Calculated properties

- Rb₃Y₂ScO₆ (space group No. 12): r2SCAN enthalpy of formation -2.94 eV atom⁻¹